DFT results

Calculations on Na2Ga2S3Se [R3m] (on the lattice of In2Ga2S3Se) with r2SCAN+D3(BJ) yield a theoretical energy gap of 0.00 eV.
Calculations on chlorogermane [Cmc2_1] (at 1.5 GPa) with GW (G0W0@HSE06) yield a theoretical energy gap of 7.81 eV.
Calculations on CaCdNH [P6_3mc] with GW (G0W0@HSE06) yield a theoretical energy gap of 2.28 eV.
With PBEsol+D3, we obtain for Mg2CdZn3Te6 [P3m1] (+0.8% biaxial strain in the (0001) plane) a theoretical energy gap of 1.04 eV.